Compound	Symmetry	System	Functional	Result
W11Mo5	Pm	neutral W vacancy (site 1 of 8), 32-atom cell	HISS	density of states within about 0.4 eV of the Fermi level 0.339 states/eV per atom
Ag1 Na2 P1	Cmcm	K-for-Na substitution (K(Na)), substituted fraction x = 1/16	HSE06 hybrid DFT	calculated widest gap near the Fermi level 1.274 eV; calculated gap between filled and empty levels 1.274 eV